First-principles data

Formula  Case  Theory  Remark  Height above the adsorbate-free surface's top heavy atom [Å]
Si(100)-(2×1) with two F atoms per dimer, one at each end  C atom (in C5H2F6O2; bonded to 3 F and C; C-F 1.33 to 1.36 Å, C-C 1.54 Å) of reacted hexafluoroacetylacetone (enol) (inserted into a surface Si-Si bond), coverage 0.85 per nm²  r2SCAN+rVV10  other products may be lower  1.1
(001)-oriented anatase TiO$_2$ after surface hydroxylation (4.7 × 10¹⁴ terminal OH groups/cm²)  C atom (bonded to N and 2 C; C-N 1.35 Å, C-C 1.40 to 1.41 Å) of intact adsorbed benzotriazole, coverage 0.78 per nm²  r2SCAN+rVV10  the real surface's full reconstruction is left out  1.8